Formula & Space group & System & Theory & Remark & Result \\
\hline
wurtzite AlN & - & N interstitial, net magnetization 1 μB (q = -2), 0 μB (q = -3) & DD-r2SCAN & one charge is never the lowest (negative U); such values missed their lab check & vertical photoionization energy (electron release from charge -3) 3.40 eV; vertical emission energy if radiative (hole capture at charge -3) 3.25 eV; vertical photoionization energy (hole release from charge -2) 6.62 eV \\
alpha-Al2O3 & R-3c & Sc on Al's site, net spin 0 μB at charge 0 and 1 μB at charge -1 & HISS & such values missed their lab check & vertical photoionization energy (electron release from charge -1) 2.50 eV; vertical emission energy if radiative (hole capture at charge -1) 6.95 eV; vertical photoionization energy (hole release from charge 0) 9.43 eV \\